With MACE-MPA-0 (machine-learned potential), we obtain for orthorhombic Fe2 Mn2 Pt3 [Imm2, #44] a ΔEf of -0.07 eV atom⁻¹. With GGA-PBEsol, we obtain for monoclinic Ag1 Al1 S1 Te1 [C2, #5] (C2 ordering) a ΔEf of -0.48 eV atom⁻¹. Calculations on trigonal As1 O2 Ti3 [P3̄m1, #164] with WC (remark: doubtful: it includes the strain energy of another functional's geometry) yield a ΔEf of -1.81 eV atom⁻¹. With r²SCAN, we obtain for Ba3ScAlO6 [Cmcm] a ΔEf of -3.23 eV atom⁻¹. With GGA-PBEsol, we obtain for rhombohedral Cd5 Mg2 Te7 [R3m, #160] a ΔEf of -0.50 eV atom⁻¹. Calculations on LiNbO3-type MgTiO₃ [R3c, #161] with GGA-PBEsol yield a ΔEf of -3.02 eV atom⁻¹. Measurements on MgTiO3 (trigonal, R-3) find a formation enthalpy of -1572.6 kJ/mol, or -3.2598 eV/atom (298 K). With OFR2, we obtain for monoclinic Al1 As8 Ga4 In3 [Pm, #6] a ΔEf of -0.35 eV atom⁻¹. Calculations on MoWB4 [R-3m] (R-3m order with 14% unlike pairs) with LAK (remark: doubtful: it includes the strain energy of another functional's geometry) yield a ΔEf of -0.36 eV atom⁻¹. With r²SCAN-L, we obtain for tetragonal Co1 V1 [P4/nmm, #129] a ΔEf of -0.12 eV atom⁻¹. Calculations on monoclinic Cd4 Hf1 O8 Si1 [P2/m, #10] with SevenNet-l3i5+D3(BJ) (machine-learned potential) yield a ΔEf of -1.91 eV atom⁻¹. Calculations on tetragonal Hf1 Mn2 Sb2 [I4/mmm, #139] with HSE yield a ΔEf of -0.02 eV atom⁻¹. With PET-OMat-S (machine-learned potential), we obtain for orthorhombic Ag3 Al1 Cu4 [Pmm2, #25] a ΔEf of 0.02 eV atom⁻¹.